DFT results

Ag3Ba3CaPd3Sr2 [C2] was studied in r2SCAN, where its theoretical density equals 5.754 g cm⁻³, its average nearest-neighbor distance equals 3.048 angstrom, its cell parameter a equals 10.43 angstrom, its lattice parameter b equals 11.75 angstrom, its lattice parameter c equals 6.455 angstrom and its conventional unit-cell parameter β equals 112.0 °.
Sn2Si7C3 [Cm] was studied in r2SCAN, where its theoretical density equals 3.938 g cm⁻³, its average nearest-neighbor distance equals 2.068 angstrom, its cell parameter a equals 13.62 angstrom, its lattice parameter b equals 3.524 angstrom, its lattice parameter c equals 8.519 angstrom and its conventional unit-cell parameter β equals 104.2 °.
Within r²SCAN+rVV10, Ni2PtSSe2Te3 [P1] is found to have a theoretical density of 7.956 g cm⁻³, an average nearest-neighbor distance of 2.437 angstrom, a cell parameter a of 6.282 angstrom, a lattice parameter b of 6.314 angstrom, a lattice parameter c of 6.317 angstrom and an avg. distance from Se to its 3 NNs of 2.494 angstrom.
CoCr16Ni [C2/m] was studied in r2SCAN (remark: doubtful), where its theoretical density equals 7.737 g cm⁻³, its average nearest-neighbor distance equals 2.435 angstrom, its cell parameter a equals 8.946 angstrom, its lattice parameter b equals 8.486 angstrom, its lattice parameter c equals 5.660 angstrom and its conventional unit-cell parameter β equals 108.5 °.
Within r²SCAN+rVV10, S3SeSn4Te4 [Cm] is found to have a theoretical density of 5.621 g cm⁻³, an average nearest-neighbor distance of 2.728 angstrom, a cell parameter a of 12.52 angstrom, a lattice parameter b of 8.071 angstrom, a lattice parameter c of 8.214 angstrom and a conventional unit-cell parameter β of 124.3 °.
Ag4TiTe4 [I-42m] was studied in HSE06, where its theoretical density equals 6.132 g cm⁻³, its average nearest-neighbor distance equals 2.709 angstrom, its cell parameter a equals 6.492 angstrom, its lattice parameter c equals 12.72 angstrom and its avg. distance from Ag to its 4 NNs equals 2.794 angstrom.
Within r2SCAN, La4Sn3PbO4 [I4mm] is found to have a theoretical density of 6.913 g cm⁻³, an average nearest-neighbor distance of 2.634 angstrom, a cell parameter a of 5.810 angstrom, a lattice parameter c of 16.83 angstrom, an avg. distance from Sn to its 4 NNs of 3.150 angstrom and an avg. distance from Pb to its 4 NNs of 3.160 angstrom.
V12AsP3 [Fm-3] was studied in r2SCAN, where its theoretical density equals 6.510 g cm⁻³, its average nearest-neighbor distance equals 2.368 angstrom, its cell parameter a equals 9.264 angstrom, its avg. distance from P to its 12 NNs equals 2.579 angstrom and its avg. distance from As to its 12 NNs equals 2.620 angstrom.
Within r2SCAN, GeSc2Sn5 [Amm2] is found to have a theoretical density of 6.429 g cm⁻³, an average nearest-neighbor distance of 2.898 angstrom, a cell parameter a of 5.772 angstrom, a lattice parameter b of 5.996 angstrom, a lattice parameter c of 11.29 angstrom and an avg. distance from Ge to its 12 NNs of 3.393 angstrom.
Within HSE06, KRb3Se4Th [P1] is found to have a theoretical density of 3.896 g cm⁻³, an average nearest-neighbor distance of 3.088 angstrom, a cell parameter a of 8.371 angstrom, a lattice parameter b of 9.131 angstrom, a lattice parameter c of 10.25 angstrom and an avg. distance from K to its 4 NNs of 3.283 angstrom.
Within r2SCAN, NaLi3O4 [Cm] is found to have a theoretical density of 2.222 g cm⁻³, an average nearest-neighbor distance of 1.751 angstrom, a cell parameter a of 7.876 angstrom, a lattice parameter b of 3.623 angstrom, a lattice parameter c of 5.965 angstrom and a conventional unit-cell parameter β of 108.8 °.
Lu4O14TiZr3 [R-3m] was studied in r2SCAN, where its theoretical density equals 7.528 g cm⁻³, its average nearest-neighbor distance equals 2.081 angstrom, its cell parameter a equals 7.292 angstrom, its lattice parameter c equals 17.89 angstrom, its avg. distance from Ti to its 6 NNs equals 1.959 angstrom and its avg. distance from Zr to its 6 NNs equals 2.076 angstrom.